First-principles data

| formula | system | functional | remark | distance from F to its nearest bonded Hf neighbour [Å] | d_max(F–Hf) [Å] | d(F–Hf_ads) [Å] |
|---|---|---|---|---|---|---|
| amorphous HfO2 with 6.7 F per nm² | surface F atom (bonded to 2 Hf, and to Hf of the adsorbate; 2.0 Å below the adsorbate-free surface's top heavy atom) beside intact adsorbed Hf(NMe2)4, coverage 0.84 per nm² | r2SCAN+rVV10 | one small patch, and a learned potential made the glass; the surface is metastable, as it has a lower form | 2.13 | 2.64 | 2.24 |